Compound & Symmetry & Functional & Result & lab value \\
\hline
SnGdLi & P$\bar{6}$2m & r²SCAN & density 6.42 g/cm3; decomposition energy ΔE$_d$ (compound minus competing phases) 9 meV/atom; E$_{coh}$ per atom 3.67 eV atom⁻¹; N(E$_F$) 0.09 per eV per atom & - \\
AuLu$_{16}$Li$_{15}$O$_{32}$ & P1 & HSE & density 7.58 g/cm3; decomposition energy ΔE$_d$ (compound minus competing phases) 29 meV/atom & - \\
Cs$_2$ZnRuC$_6$N$_6$ & Fm$\bar{3}$m & r2SCAN+rVV10 & density 3.32 g/cm3; decomposition energy ΔE$_d$ (compound minus competing phases) -14 meV/atom; E$_{coh}$ per atom 5.57 eV atom⁻¹ & - \\
HgF & I4/mmm & r²SCAN & density 9.87 g/cm3; decomposition energy ΔE$_d$ (compound minus competing phases) -102 meV/atom; E$_{coh}$ per atom 2.03 eV atom⁻¹ & density 8.73 g/cm³ \\
CoSr$_2$SbO$_6$ & P4/m & r²SCAN & density 6.04 g/cm3; decomposition energy ΔE$_d$ (compound minus competing phases) 44 meV/atom; E$_{coh}$ per atom 5.00 eV atom⁻¹ & - \\
Al1 Cs1 Ge2 O6 & I4_1/a, #88 & r2SCAN+rVV10 & density 3.97 g/cm3; E$_{coh}$ per atom 5.30 eV atom⁻¹ & - \\
Mo$_2$WSe$_6$ & P$\bar{6}$2m & r2SCAN+D4 & density 6.91 g/cm3; decomposition energy ΔE$_d$ (compound minus competing phases) 24 meV/atom & - \\
U4Re7Si6 & Im-3m & GGA-PBE & density 14.36 g/cm3; E$_{coh}$ per atom 6.78 eV atom⁻¹; N(E$_F$) 1.05 per eV per atom & - \\